Simulation summary

V_O in amorphous In-Sn-Zn-O (In:Sn:Zn = 4:1:1 at. ratio), site-averaged; HSE06 (relaxed in HSE06) (remark: a learned potential made the glass; not checked against measurements); lowest single-hop barrier (charge +2, the vacancy moves): 0.63 eV